Simulation summary

Q: What does r2SCAN ΔSCF give for the nearest metal to an H on metal at interstitial H (charge -1) in InGaZnO$_{4}$ (amorphous, low density, 5.24 g/cm³) (remark: not checked against measurements; a learned potential made the glass; most sites probably have a lower form)?
A: The 1-sigma scatter of the Ga 2p core-electron binding energy shift (ΔCEBE) across 10 sites where the atom concerned is gallium is 0.25 eV.